DFT results

Crystal	Space group	Theory	Distance to the next valence band [eV]
monoclinic TlCuTc₂O₈	C2/m, No. 12	DFT (r2SCAN)	0.34